Simulation summary

Calculations on PbZn2PSb (P4mm, no. 99) (under 3 GPa pressure) with DFT (LDA) yield a N(E) within ~0.2 eV of E_F of 0.381 states/eV per atom.
Calculations on TiCu (P-6m2) with DFT-r2SCAN yield a N(E) within ~0.2 eV of E_F of 1.030 states/eV per atom and a Fermi velocity averaged over the Fermi surface of 3.086 10⁵ m/s.
Calculations on Te2O3Se3 (Cmm2, no. 35) (under 4 GPa pressure) with DFT-r2SCAN yield a N(E) within ~0.2 eV of E_F of 0.581 states/eV per atom.
Calculations on BaFeO3 (P6_3/mmc, no. 194) (+6.75% [1-100]/[11-20] shear strain) with DFT (LDA) yield a N(E) within ~0.2 eV of E_F of 0.308 states/eV per atom, a spin polarization near the Fermi level of -99.14 % and a maximum site-projected spin moment of 1.668 Bohr magnetons.
With DFT-PBEsol, we obtain for Pb5SiC2 (P3m1, no. 156) (+1.5% biaxial strain parallel to (0001), zero out-of-plane strain) a N(E) within ~0.2 eV of E_F of 0.467 states/eV per atom, a total energy per atom referenced to zero strain of 4.919 meV per atom and an average in-plane stress (σ_xx + σ_yy)/2 (tensile > 0) of 2.308 GPa.
With DFT-r2SCAN, we obtain for SrAuMnAs2 (I-4m2, no. 119) a N(E) within ~0.2 eV of E_F of 0.244 states/eV per atom, a spin polarization near the Fermi level of 58.29 % and a maximum site-projected spin moment of 4.022 Bohr magnetons.
Calculations on GePb3 (P-4m2, no. 115) with DFT-PBE yield a N(E) within ~0.2 eV of E_F of 0.323 states/eV per atom.
With DFT-PBEsol, we obtain for Ta2Nb2CN3 (P3m1, no. 156) (+1% (0001) biaxial strain) a N(E) within ~0.2 eV of E_F of 0.267 states/eV per atom.
With DFT-PBE, we obtain for TaNb2W4Al (P4/mmm, no. 123) a N(E) within ~0.2 eV of E_F of 0.867 states/eV per atom, a Hill shear modulus of 72.87 GPa, a Young's modulus (Voigt–Reuss–Hill average) of 196.9 GPa, a C11 of 328.6 GPa, a C12 of 149.0 GPa and a C13 of 182.9 GPa.
Calculations on V3S4Se2 (P-3m1, no. 164) with PBE+D3(BJ) yield a N(E) within ~0.2 eV of E_F of 0.633 states/eV per atom, a spin polarization near the Fermi level of -0.45 % and a maximum site-projected spin moment of 0.524 Bohr magnetons.
Calculations on HfMoN2 (P-6m2, no. 187) with DFT-PBE yield a N(E) within ~0.2 eV of E_F of 0.271 states/eV per atom and a Fermi velocity averaged over the Fermi surface of 2.298 10⁵ m/s.
Calculations on L11 PtCu (R-3m, no. 166) (under 12 GPa pressure) with DFT-r2SCAN yield a N(E) within ~0.2 eV of E_F of 0.368 states/eV per atom and a Fermi velocity averaged over the Fermi surface of 8.331 10⁵ m/s.
With DFT (LDA), we obtain for AlRu (R-3m, no. 166) a N(E) within ~0.2 eV of E_F of 0.725 states/eV per atom and a Fermi velocity averaged over the Fermi surface of 4.327 10⁵ m/s.
With SCAN, we obtain for Hf2TiVN4 (P2/m, no. 10) a N(E) within ~0.2 eV of E_F of 0.237 states/eV per atom, a spin polarization near the Fermi level of -37.82 % and a maximum site-projected spin moment of 1.983 Bohr magnetons.
With SCAN, we obtain for TiMoC2 (R-3m, no. 166) (under 9 GPa pressure) a N(E) within ~0.2 eV of E_F of 0.306 states/eV per atom and a Fermi velocity averaged over the Fermi surface of 5.608 10⁵ m/s.
With DFT-r2SCAN, we obtain for HfNbAlC (P-3m1, no. 164) (+3% [0001] uniaxial strain, lateral dimensions fixed) a N(E) within ~0.2 eV of E_F of 0.327 states/eV per atom, a total energy per atom referenced to zero strain of 11.98 meV per atom and a tension-positive uniaxial stress of 8.074 GPa.